Crystal & Case & Method & Remark & Change in adsorption energy relative to the clean surface (positive = weaker binding) [eV] \\
\hline
H2* on PhEt-covered Ru(0001) (1.9 PhEt nm⁻²) & 1.59 nm² cell, PhEt: ethylbenzene & rev-vdW-DF2 & this method missed its lab check on clean surfaces; an adsorbed state may be short-lived; it may split as it lands; the clean surface's cell may differ in width & 0.11 \\
HCl adsorbed on Mo(110) precovered with 8.0 Cl per nm² & 1.12 nm² cell & RPBE//rev-vdW-DF2 & the same calculation in rev-vdW-DF2 missed its lab check on clean surfaces; an adsorbed state may be short-lived; it binds differently on the clean surface & 0.02 \\